DFT results

## CsNiIrF6 (Imma, #74)
r2SCAN+U results
net spin moment: 0.0 Bohr magnetons per atom

## CsVPS5 (P-1, #2)
r2SCAN+rVV10 results
net spin moment: 0.1 Bohr magnetons per atom

## Mn3Pd5 (P4/mmm, #123)
DFT (r2SCAN) results
net spin moment: 0.0 Bohr magnetons per atom

## Ta2VRh5 (Pbam, #55)
DFT (r2SCAN) results
net spin moment: 0.0 Bohr magnetons per atom